DFT results

* AgCrSeTe (R3m, no. 160), -3% isotropic strain within the (0001) plane: DFT (PBEsol) unit-cell parameter a 4.174 Å, length of lattice vector c 20.57 Å, density 5.882 g/cc, average nearest-neighbor distance 2.443 Å, minimum first-shell distance around Te 2.618 Å, maximum first-shell bond length around tellurium 2.740 Å